Simulation summary

According to DFT (PBEsol), Si at the Σ11 (332)[1-10] symmetric tilt grain boundary in fcc Al (one solute atom per 1.12 nm²) (remark: the same calculation in r2SCAN missed its lab check) has a segregation energy from a substitutional site in bulk Al (negative if bound) (most stable site) of -0.25 eV.